Computed values

Calculations on Hf₂Pt₂SnGe (R3m, #160) with a learned potential, quasi-harmonic to first order, on a structure that the potential relaxed and DFT didn't yield an α_c (300 K, MLIP) of 6.6 ppm/K. With a learned potential, quasi-harmonic to first order, on a structure that the potential relaxed and DFT didn't, we obtain for T′-La2CuO4 (I4/mmm) an α_c (300 K, MLIP) of 12.2 ppm/K. When La2CuO4 (Cmce) is measured, the linear thermal expansion coefficient is 13.8 10⁻⁶/K (293 to 1273 K, mean value).